According to B3LYP-D4/C-PCM, the intermediate in the aqueous cleavage of the Ge-Si bond of GeH(SiH3)2-SiH3 (a cluster model of SiGe) by OH⁻ with N(CH3)4⁺ (3 further explicit waters, etchant at 1 mol/L, its parts already together, direct path with no adduct; at this point: with the bond broken and a new group on the center) has a d(Ge–Si) for the bond to the leaving group of 4.211 Å, a Ge–O bond distance (new bond) of 1.843 Å and an entering group–reaction centre–leaving group bond angle of 48 degrees.
At the B3LYP-D4/C-PCM level, the earliest intermediate in the cleavage of the Ge-Si bond joining Ge(SiH3)2(OH) to SiH3 (a SiGe cluster model) by aqueous OH⁻ accompanied by N(CH3)4⁺ (3 further explicit waters, etchant at 1 mol/L, its parts already together, associative path; at this point: adduct) shows a d(Ge–Si) for the bond to the leaving group of 2.390 Å.
At the B3LYP-D4/C-PCM level, the first intermediate in the aqueous cleavage of the Ge-Si bond of GeH(SiH3)(OH)-SiH3 (a cluster model of SiGe) by water (helped by NH3) (3 further explicit waters, etchant at 1 mol/L, associative path; at this point: adduct) shows a d(Ge–Si) for the bond to the leaving group of 2.390 Å.
At the B3LYP-D4/C-PCM level, the reaction intermediate for Ge–Si bond cleavage by NH2O⁻ in the SiGe cluster model Ge(SiH3)3-SiH3 in aqueous solution (3 further explicit waters, etchant at 1 mol/L, direct path with no adduct; at this point: with the bond broken and a new group on the center) shows a d(Ge–Si) for the bond to the leaving group of 3.865 Å, a Ge–O bond distance (new bond) of 1.888 Å and an entering group–reaction centre–leaving group bond angle of 177 degrees.
At the B3LYP-D4/C-PCM level, the second transition state in the aqueous cleavage of the Ge-Si bond of GeH(OH)2-SiH3 (a cluster model of SiGe) by water (helped by H3PO4) (3 further explicit waters, etchant at 1 mol/L, direct path with no adduct; at this point: 2 H transfers) shows a d(Ge–Si) for the bond to the leaving group of 5.005 Å and a magnitude of the imaginary vibrational frequency of 1078 cm⁻¹.
At the B3LYP-D4/C-PCM level, the intermediate in the aqueous oxidation of the Ge-Si bond of GeH(OH)2-SiH3 (a cluster model of SiGe) by H2O2 with NH3 (3 further explicit waters, etchant at 1 mol/L, its parts already together, multistep oxidation; at this point: with the bond whole) shows a d(Ge–Si) for the bond to the leaving group of 2.416 Å.
According to B3LYP-D4/C-PCM, the third intermediate in the aqueous oxidation of the Ge-Si bond of GeH2F-SiH3 (a cluster model of SiGe) by HO2⁻ (3 further explicit waters, etchant at 1 mol/L, multistep oxidation; at this point: with the bond broken and nothing in its place) has a d(Ge–Si) for the bond to the leaving group of 4.561 Å.
At the B3LYP-D4/C-PCM level, the transition state in the aqueous oxidation of the Ge-Si bond of Ge(SiH3)2(OH)-SiH3 (a cluster model of SiGe) by peracetic acid with HF (3 further explicit waters, etchant at 1 mol/L, its parts already together, one-step oxidation; at this point: Ge-O forms, Si-O forms, Ge-Si breaks, O-O breaks and H transfer) shows a d(Ge–Si) for the bond to the leaving group of 2.504 Å, a magnitude of the imaginary vibrational frequency of 287 cm⁻¹, a forming Ge–O bond distance of 2.552 Å and an angle of the bond being formed to the leaving-group bond of 43 degrees.